compound; space group; system; method; remark; result
diffusion of the pair of substitutional Cl and a vacancy on Co sites along the coincidence interface of Si-terminated CoSi2(111) with β-Si3N4(0001); -; near-coincidence 4:1 cell, rotated through 0°, Si3N4 layer under -1.2% and -1.2% in-plane strain; DFT (PBEsol); "the same calculation in r2SCAN missed its lab check; an idealized interface; a path might leave an antisite behind; depends on the coverage, as the cell is narrow"; "migration barrier in the easiest direction minus the bulk's -0.07 eV; migration barrier in the easiest direction minus the bulk's, plus the segregation energy -1.34 eV"
non-crystalline HfO2 layer over a non-crystalline Al2O3 underlayer; -; "O atom (bonded to 3 Al at 1.79 to 1.96 Å and 1 Hf at 2.39 Å; 1.9 Å into the amorphous Al2O3 from the interface) in a stack"; HSE06 ΔSCF; "atoms' shifts narrowly missed their lab check; one small model of the interface"; core-level O 1s binding-energy shift (relative to the mean line inside the amorphous Al2O3) 0.49 eV
α-cristobalite SiO2(101) with 4.9 single silanols per nm²; -; "reaction O-W(NtBu)2(NMe2)* + N2H4 → O-W(NtBu)2(NHNH2)* + HNMe2 (co-reactant's ligand exchange; following O-H* + W(NtBu)2(NMe2)2 → O-W(NtBu)2(NMe2)* + HNMe2; the grafted W is bonded to one O of the surface), 1.63 nm² cell"; r²SCAN+rVV10; -; "highest occupied level of the slab (before the step, relative to vacuum) -5.58 eV; lowest unoccupied level of the slab (before the step, relative to vacuum) -1.39 eV; change in the cell's outward dipole (at the transition state, from the surface before the step) 0.25 e Å"
2H-AlN; -; Na(Al) center, charge +2, spin 1, about C3v symmetry, nucleus: Al with 4 N at 1.89 Å, 6.08 Å from the atom with the most spin; PBEsol on HSE06 geometries; "the ground state is unsure; may be spin-contaminated; the isotropic part lacks core polarization"; "isotropic ²⁷Al hyperfine coupling a -4.21 MHz; axial ²⁷Al hyperfine coupling b (A∥ = a + 2b) -0.12 MHz"
phosphosilicate glass (P/Si molar ratio 0.125, simulated as Si32P4O74); -; reaction P=O + H2 → P(H)-OH of one molecule with one P=O bond, mean of representative bonds, n = 3; rev-vdW-DF2 on r²SCAN+rVV10 geometries; "the same calculation in r2SCAN+rVV10 missed its lab check on reaction energies; the glass is a bond-switching model"; reaction energy (from the free gas and the empty glass, negative if favourable) 0.65 eV
amorphous oxide with a metal composition of In:Ga:Zn = 3:2:1; -; "O atom (bonded to 2 Ga and 1 Zn; to 1 In, 2 Ga and 1 Zn without the defect; 1.81 Å from the defect) at interstitial H (charge -1; as a hydroxyl; nearest metals Ga at 2.5 Å, Ga at 2.6 Å, Ga at 2.6 Å, In at 2.8 Å and In at 2.8 Å)"; HSE06 on r²SCAN geometries; "such values missed their lab check; a learned potential made the glass; it may ionize in a larger cell; metals trap two of the electrons, and in HSE06 such forms are almost never as stable as charge +1; includes a lasting rearrangement of the glass; the sign means little, as η is near 1"; quadrupole coupling C_Q of ¹⁷O -3.70 MHz
a single Zn adatom on bare RuAl(110); -; -; r²SCAN+rVV10; "this method missed its lab check on metal adatoms; the program warned about an electronic state; the slab's magnetism may be an artefact"; adsorption energy from the free atom (negative if bound) -1.990 eV
oxygen vacancy with incorporated fluorine near the interface between amorphous Al2O3 and the amorphous SiO2 beneath it; -; at a depth of 5.2 Å in amorphous Al2O3 from interface 1; r2SCAN meta-GGA; "one site in one model; a nearby site is lower; a lower state of another sort isn't counted; includes a wider rearrangement of the stack; a lower structure may be missing; not checked against measurements"; "binding energy (positive if bound) relative to interstitial F 5.1 Å into the amorphous Al2O3 (Fermi level at the VBM of amorphous Al2O3) 1.51 eV; binding energy (positive if bound) relative to interstitial F 5.1 Å into the amorphous Al2O3 (Fermi level at mid-gap of amorphous Al2O3) 1.51 eV"
TiO2(001) (anatase, hydroxylated, terminal OH at 4.7 nm⁻²); -; "surface O atom (bonded to 2 Ti, and to Mo of the adsorbate; 0.9 Å below the adsorbate-free surface's top heavy atom) beside intact adsorbed MoF6, coverage = 0.78/nm2"; r²SCAN on r²SCAN+rVV10 geometries; "the real surface's full reconstruction is left out; at best metastable, as a reacted form is lower"; "Bader charge of O (ground state) -1.05 e; Bader charge of O (with the core hole, counting its charge) -0.71 e"
hydroxylated α-Al2O3(0001), with 15.3 bridging OH per nm²; -; "C atom (in C8H17Cu2N2; bonded to H, N and 2 C; one of 2 alike) of the adsorbed product of the step O-H* + [Cu(iPr-amd)]2 → O-Cu2(iPr-amd)* + HiPr-amd (iPr-amd = N,N'-diisopropylacetamidinato), coverage 0.73 per nm²"; PBEsol ΔSCF on r²SCAN+rVV10 geometries; "its lab check passed, but had no case like this; the product may have lower forms"; core-level C 1s binding energy (from the vacuum level of the adsorbate-free surface, calibrated to one measured line) 290.33 eV
Al(CH3)2Cl2* → Al(CH3)2Cl* + Cl* on the Al-terminated D0₂₃ ZrAl3(110) surface; -; -; RPBE//rev-vdW-DF2; this method puts whole depositions too far uphill; reaction energy (each species adsorbed separately) -0.15 eV
polar orthorhombic (Pca21) ZrO2 with Lu on 6.25% of the cation sites and compensating vacancies on 1.56% of the O sites; -; (111) film at -2% biaxial strain, one quasi-random Zr30Lu2O63 cell, lowest unconstrained path found for polarization reversal in 32 formula units; r²SCAN+rVV10; "not checked against measurements; its saddle is one of uniform reversal"; switching barrier 20.7 meV per formula unit
interstitial H in amorphous Al-Sn-Zn oxide (Al:Sn:Zn = 1:2:4); -; -; r2SCAN meta-GGA; "a learned potential made the glass; not checked against measurements; the RPA puts such levels lower in energy; some of its traps are shallow in r2SCAN, and may ionise in a larger cell"; "standard deviation over sites of the transition level (+1/-1) 0.21 eV; standard deviation over sites of the transition level (+1/-1, after any downhill hop at each charge) 0.25 eV"
BN; F-43m; N on B's site, net spin 1 μB at charge -1 and 0 μB at charge -2, in a metastable form at charge -2; DD-r²SCAN; -; "transition level above valence band (-1/-2) 5.86 eV; transition level below conduction band (-1/-2) 0.82 eV"
clean β-Ga2O3 (010) surface; -; ordered monolayer of the sulfonic acid C6H6O3S (R-SO3H → RSO3* + H*, R = phenyl, H* on a surface anion); BEEF-vdW on rev-vdW-DF2 geometries; this kind of calculation missed its lab check; packing density with the lowest energy per molecule (out of 1.46, 2.91 and 4.37) 1.46 molecules/nm²
breaking of the germanium-germanium bond in Ge(GeH3)(OH)2-GeH3 (a molecular model of germanium) by the OH⁻ ion in water; -; associative pathway, 2 additional explicit waters, etchant concentration 1 mol/L; ωB97M-V/C-PCM//B3LYP-D4; this method missed its lab check; Gibbs energy of the product complex relative to the separated reactants (25 °C) -12.6 kJ/mol
the reaction CH3OH* → CH3O* + H* on Mo(321) precovered with 3.0 (CH3)3CN per nm²; -; 1.67 nm² cell; optB88-vdW//rev-vdW-DF2; "the same calculation in rev-vdW-DF2 missed its lab check on clean surfaces' barriers; the layer has a lower arrangement that the search missed; the search may have missed a lower arrangement of the layer; the clean surface's cell may differ in width"; energy of the transition state less that on the clean surface, both relative to the gas 0.17 eV
tetragonal SrTiO3; -; Co(Ti) center, charge -2, spin 3/2, about Ci symmetry, nucleus: Ti with 6 O at 1.81 to 2.05 Å, 3.86 Å from the atom with the most spin, mean of 4 alike; DD-PBE0 on HSE06 geometries; "not checked against measurements; some of the distortion may be the host's own"; quadrupole coupling eQVzz/h of ⁴⁷Ti -19.1 MHz
Sn substituting for Co at the coincidence interface of Si-terminated CoSi2(111) with two sheets of graphene; -; one solute atom per 1.10 nm², matched at 3:7 surface cells, rotated by 10.9°, graphene strained by 0.1% and 0.1%; r²SCAN+rVV10; "not checked against measurements; an idealized interface, with no sites tried inside the graphene"; free-surface segregation energy from a substitutional site in bulk CoSi2 (negative if bound) (solute on the CoSi2 fracture surface) -3.05 eV
homogeneous gas reaction in which SnH3Cl and SiH4 swap ligands to yield SnH4 and SiH3Cl; -; -; transition-state theory with Eckart tunneling on r²SCAN-D4//ωB97X-D3(BJ); not checked against measurements; "log10 of the rate constant in cm³ molecule⁻¹ s⁻¹ (100 °C, high-pressure limit) -32.8; log10 of the rate constant in cm³ molecule⁻¹ s⁻¹ (200 °C, high-pressure limit) -28.4; log10 of the rate constant in cm³ molecule⁻¹ s⁻¹ (300 °C, high-pressure limit) -25.5; log10 of the rate constant in cm³ molecule⁻¹ s⁻¹ (400 °C, high-pressure limit) -23.5"
reaction Ir(cod)(Cp)* → Ir(Cp)* + cod* on Ir(211) precovered with 5.5 H per nm²; -; 1.82 nm² cell, cod: 1,5-cyclooctadiene; harmonic transition-state theory on optB88-vdW//rev-vdW-DF2; "the same calculation in rev-vdW-DF2 missed its lab check on clean surfaces' barriers; the barrier may be far too high, as the path may not begin at the reactant's lowest pose; DFT didn't follow the whole path; may be too fast, as any rise to the separated fragments isn't counted"; log10 of the reaction probability per collision from the gas (300 °C, if the layer doesn't block it) 0.0
CuAu-I ordered In0.5Ga0.5As; -; H(i)-Be(Ga) pair, In and Ga in alternate (001) planes (the real alloy is mostly random), charge 0, Cs symmetry, atom: the defect's H, with 1 As and 1 Be as neighbours; r2SCAN meta-GGA; the cell may be too small; "single-atom (Einstein) wavenumber (stiffest axis, with all other atoms held) 2025 cm-1; single-atom (Einstein) wavenumber (middle axis, with all other atoms held) 489 cm-1; single-atom (Einstein) wavenumber (softest axis, with all other atoms held) 412 cm-1"
reaction Ru(EtCp)(dmpd)* + O* → Ru(CH3C(CH2)CHC(CH2)CH2)(EtCp)* + OH* on Ru(10-15); -; dmpd: 2,4-dimethylpentadienyl; harmonic transition-state theory on RPBE//rev-vdW-DF2; the barrier may be far too high, as the path may not begin at the reactant's lowest pose; "log10 of the forward rate constant in s⁻¹ (200 °C, per site at unit coverages) -16.0; log10 of the forward rate constant in s⁻¹ (300 °C, per site at unit coverages) -11.2; log10 of the forward rate constant in s⁻¹ (400 °C, per site at unit coverages) -7.8"
gaseous W(OMe)4; -; name: tetramethoxotungsten; G0W0@ωB97X-D3(BJ)//ωB97X-D3(BJ); not checked against measurements; "binding energy of occupied level 7 (counted from the highest, with levels of like energy grouped) 12.1 eV; binding energy of occupied level 8 (counted from the highest, with levels of like energy grouped) 14.7 eV; binding energy of occupied level 9 (counted from the highest, with levels of like energy grouped) 14.9 eV; binding energy of occupied level 10 (counted from the highest, with levels of like energy grouped) 15.5 eV; binding energy of occupied level 11 (counted from the highest, with levels of like energy grouped) 15.5 eV; binding energy of occupied level 12 (counted from the highest, with levels of like energy grouped) 16.1 eV"
amorphous InZnO_x (In/Zn = 1/5); -; In atom (bonded to 6 O at 2.11 to 2.44 Å), quenched sample no. 6, free of defects; LAK on r²SCAN geometries; "such values missed their lab check, which had only other elements; a learned potential made the glass"; quadrupole coupling C_Q of ¹¹⁵In 333 MHz
wurtzite GaN; -; Be(i)-Fe(Ga) pair, charge +2, spin 5/2, about Cs symmetry, nucleus: Ga with 4 N at 1.94 to 1.96 Å, 3.19 Å from the atom with the most spin, mean of 2 alike; r²SCAN on HSE06 geometries; "the isotropic part lacks core polarization; in a test radical the isotropic part was over 25% off the all-electron value"; "isotropic ⁶⁹Ga hyperfine coupling a 7.36 MHz; axial ⁶⁹Ga hyperfine coupling b (A∥ = a + 2b) 1.19 MHz"
amorphous GeSe; -; reaction Ge-Ge + H2 → Ge-H + H-Ge of one molecule with one Ge-Ge bond, mean over 3 typical bonds; r²SCAN on r²SCAN+rVV10 geometries; "barely checked against measurements; a learned potential made the glass; probably about 0.2 eV too low, to judge by coupled cluster on molecules; many such bonds gave no path; a higher saddle may lie on the way"; activation barrier (from the molecule's lowest state beside the bond) 1.16 eV
Ti monomer on Mg(0001); -; -; r²SCAN+rVV10; -; "distance to the nearest Mg atom (at its lowest site) 2.89 Å; height above the clean surface's outermost atom (at its lowest site) 2.01 Å; magnitude of its Hirshfeld spin moment (at its lowest site) 2.67 μB"
gas-phase dissociative ionization e⁻ + Cr(C2Me2)(CO)4 → Cr(C2Me2)(CO)3 + CO⁺ + 2 e⁻; -; C2Me2: 2-butyne; B2GP-PLYP-D3(BJ)//ωB97X-D3(BJ); "not checked against measurements; a ground state's spin is unsure"; thermochemical threshold energy at 0 K 16.17 eV
gaseous MoCp2Me2; -; name: bis(cyclopentadienyl)dimethylmolybdenum; binary-encounter-Bethe (BEB) theory on G0W0 levels//ωB97X-D3(BJ); not checked against measurements; "electron-impact ionization rate coefficient (Maxwellian electrons, kT = 2 eV) 2.9e-15 m³/s; electron-impact ionization rate coefficient (Maxwellian electrons, kT = 3 eV) 1.5e-14 m³/s; electron-impact ionization rate coefficient (Maxwellian electrons, kT = 5 eV) 7.4e-14 m³/s; electron-impact ionization rate coefficient (Maxwellian electrons, kT = 10 eV) 3.2e-13 m³/s"
sphalerite-type CdTe; -; Pb(Cd) center; DD-RSH-CAM; -; "zero phonon line (electron capture at charge +1) 1.24 eV; relaxation energy (electron capture at charge +1) 0.26 eV; mean phonon energy (electron capture at charge +1) 15 meV; lower bound on the Huang Rhys factor (electron capture at charge +1) 16.7; classical barrier to nonradiative capture (electron capture at charge +1) 0.95 eV; emission peak if radiative (electron capture at charge +1) 0.99 eV"
amorphous GaZnO_x (Ga/Zn = 1/1); -; "Ga atom (with a share of the trapped electrons; neighbours O at 1.82, 1.87 and 1.99 Å; nearest metal Zn at 2.62 Å; 1.5 Å from the defect) at an O vacancy with one H 2.2 Å away (charge -1; as H on metal; the missing O was bonded to 1 Ga and 3 Zn; the metals nearest to the vacant site are Ga at 1.5 Å, Zn at 1.7 Å, Zn at 1.8 Å, Zn at 2.0 Å and Ga at 3.3 Å)"; r2SCAN meta-GGA; "not checked against measurements; a learned potential made the glass; metals trap two of the electrons; without the cell's charged background, about 0.2 eV higher per unit of positive charge; with the core hole its sign may differ"; "initial-state Ga 1s binding-energy shift (relative to its element's mean in the defect-free film) 0.01 eV; initial-state Ga 1s binding-energy shift (relative to the same atom without the defect) 0.22 eV"